L12 ThRh<sub>3</sub>(111) with a cubic Ca(111) overlayer, coincidence cell 2 by r²SCAN+rVV10 -> W<sub>sep</sub> 2.54 J m⁻², shortest distance across the interface 2.75 Å, contact potential difference Φ(film) − Φ(substrate) -0.693 eV
hexagonal MoTe<sub>2</sub>(0001) with a hexagonal GaS(0001) overlayer by r²SCAN+rVV10 -> W<sub>sep</sub> 0.293 J m⁻², shortest distance across the interface 3.92 Å, interface dipole potential step ΔV -0.0713 eV
monoclinic BiVO<sub>4</sub>(11-1) with a trigonal Li<sub>2</sub>ZrF<sub>6</sub>(10-11) overlayer, coincidence cell 2 by r²SCAN+rVV10 -> W<sub>sep</sub> 0.605 J m⁻², shortest distance across the interface 2.17 Å, interface dipole potential step ΔV 2.09 eV
t-ZrO<sub>2</sub>(101) with a hexagonal MoTe<sub>2</sub>(0001) overlayer by r²SCAN+rVV10 -> W<sub>sep</sub> 0.514 J m⁻², shortest distance across the interface 3.26 Å, interface dipole potential step ΔV -0.504 eV